| crystal | case | theory | remark | Ru 3d5/2 core-level binding energy relative to EF (calibrated against one experimental peak) [eV] | Ru 3d5/2 relative binding energy (substrate line set to zero) [eV] |
|---|---|---|---|---|---|
| bare Ru(0001) surface | surface Ru atom (bonded to 9 Ru, and to Al of the adsorbate; level with the adsorbate-free surface's top heavy atom) beside intact adsorbed AlMeCl2, θ = 0.99 nm⁻² | PBEsol ΔSCF on r2SCAN+rVV10 geometries | its lab check passed, but had no case like this; at best metastable, as a reacted form is lower | 279.54 | -0.45 |